Calculations on a free-standing (111) slab of monoclinic (P21/c) ZrO2 with 5 cation layers (1 O replaced by 2 F apiece on each surface per 49 Å² cell) with PBEsol on r2SCAN+rVV10 geometries (remark: not checked against measurements) yield a specific surface energy (mean of both faces, relative to the crystal and free HF and H2O at 0 K) of 0.59 J m⁻², a total energy referenced to the monoclinic (P21/c) bulk crystal and isolated HF and H2O at T = 0 K of 183.4 meV per cation, a ΔE per O → 2 F exchange vs. the bare slab (HF in, H2O out, negative if favorable) of -2.122 eV and a magnitude of the vacuum-level offset between the two faces of 0.00 eV.